compound, space group, method, remark, V/N [Å³/atom]
tetragonal CFe₂SnV, "P4/mmm, No. 123", PBEsol, not the ground state, 11.8
trigonal ordered HfS₀.₂Se₁.₈, "P3m1, No. 156", rVV10, -, 25.5
trigonal Al₃O₁₄Si₂TaZn₃, "P321, No. 150", PBEsol, -, 10.6
trigonal BiBr₆CdK, "P312, No. 149", PET-OMAD-S (machine-learned potential), -, 35.6
monoclinic Hf₂P₄Pd₄Ti, "Pm, No. 6", r2SCAN, -, 16.1
PtSbSe, Pmn21, LDA, -, 22.0
La4Cu4As3P, Imm2, r2SCAN, -, 21.1
In3Ga2SbAs4, Cm, PBEsol, -, 27.0